First-principles data

[r2SCAN meta-GGA] Eu3BeON2 (P4/mmm): shear modulus G = 54 GPa, Young's modulus = 135 GPa
[GGA-PBE] CeIrPtB (P3₂12): shear modulus G = 34.5 GPa, Young's modulus = 97 GPa
[r²SCAN+rVV10] PdPtCuZn (I4/mmm): shear modulus G = 61.4 GPa, Young's modulus = 167 GPa
[GGA-PBE] BaMg2 (P63/mmc): shear modulus G = 13 GPa, Young's modulus = 32 GPa
[r²SCAN+rVV10] BaNiC₂ (P4/mmm): shear modulus G = 24 GPa, Young's modulus = 65 GPa
[r2SCAN meta-GGA] LaCd₅Sb₄ (P-3m1): shear modulus G = 14 GPa, Young's modulus = 37 GPa
[r2SCAN meta-GGA] CoRhPt₂Sn₄ (P2/m): shear modulus G = 50 GPa, Young's modulus = 133 GPa
[GGA-PBE] Hf2Ru3RhSi2 (Pn-3m): shear modulus G = 60.9 GPa, Young's modulus = 167 GPa
[r2SCAN meta-GGA] Zr₂V₃Ir (P6₃/mmc): shear modulus G = 64 GPa, Young's modulus = 172 GPa
[r2SCAN meta-GGA] ScNi₄Sn (F-43m): shear modulus G = 66 GPa, Young's modulus = 175 GPa
[r2SCAN meta-GGA] RbInMo2O8 (P-3m1): shear modulus G = 17.7 GPa, Young's modulus = 45 GPa
[r2SCAN meta-GGA] BaTa₂O₆ (P-31m): shear modulus G = 39 GPa, Young's modulus = 103 GPa
[r2SCAN meta-GGA] Mn2Be3Si (P63/mmc): shear modulus G = 145.9 GPa, Young's modulus = 324 GPa
[r²SCAN+rVV10] NaLiBe₂N₂ (P-1): shear modulus G = 49 GPa, Young's modulus = 124 GPa
[r²SCAN+rVV10] Ni2Rh4Hg7Pb5 (Cm): shear modulus G = 32 GPa, Young's modulus = 84 GPa
[r2SCAN meta-GGA] CaWMoO₇ (P1): shear modulus G = 23 GPa, Young's modulus = 60 GPa
[GGA-PBE] TiAl2Si (P4/nmm): shear modulus G = 68 GPa, Young's modulus = 169 GPa
[r2SCAN meta-GGA] CeMg₂Ni₈B (R-3m): shear modulus G = 72 GPa, Young's modulus = 188 GPa
[GGA-PBE] AuBe₅ (F-43m): shear modulus G = 120 GPa, Young's modulus = 279 GPa
[r2SCAN meta-GGA] GdNi₂Si (Cmcm): shear modulus G = 45.6 GPa, Young's modulus = 122 GPa
[r2SCAN meta-GGA] KTaV₂O₈ (R-3), NSP calculation: shear modulus G = 22 GPa, Young's modulus = 46 GPa
[r²SCAN+rVV10] Cs2Cu2TiSe4 (P42/mcm): shear modulus G = 21.3 GPa, Young's modulus = 53 GPa
[GGA-PBE] LaEuMg (I4mm): shear modulus G = 17 GPa, Young's modulus = 41 GPa
[r²SCAN+rVV10] Li₂AgSb (F-43m): shear modulus G = 25 GPa, Young's modulus = 65 GPa